Computed values

C2TiV (10-14) surface (R-3m, No. 166) by r2SCAN → surface energy 1.52 J/m2
Cd2Te3Zn (22-1) surface (Cc, No. 9) by r²SCAN+rVV10 → surface energy 0.49 J/m2